Computed values

| Crystal | Symmetry | System | Theory | Remark | Isotropic ⁷³Ge hyperfine constant [MHz] | ⁷³Ge anisotropic hf coupling A_aniso (A∥ = A_iso + 2A_aniso) [MHz] |
|---|---|---|---|---|---|---|
| rutile GeO2 | P42/mnm | N on O's site, charge 0, spin 1/2, about C2v symmetry, nucleus: Ge with 5 O at 1.86 to 1.92 Å and 1 N at 1.91 Å, 1.91 Å from the atom with the most spin, mean of 2 alike | DD-PBE0 on HSE06 geometries | the isotropic part lacks core polarization | 19.1 | 0.49 |
| zinc-blende Si₀.₅Ge₀.₅ | F-43m | C interstitial (Cᵢ), an ordered alloy, charge -1, spin 1/2, about Cs symmetry, nucleus: Ge with 1 C at 1.88 Å and 2 Si at 2.32 Å, with the most spin | DD-PBE0 on HSE06 geometries | the isotropic part lacks core polarization | -37.6 | -19.2 |
| Ge-I | - | lattice vacancy (V_{Ge}), at the measured lattice, charge -3, spin 1/2, about C1 symmetry, nucleus: Ge with 4 Ge at 2.45 to 2.49 Å, 4.31 Å from the atom with the most spin | r²SCAN on HSE06 geometries | probably depends on the cell's size; sensitive to the k-mesh; the isotropic part lacks core polarization | -9.79 | -2.18 |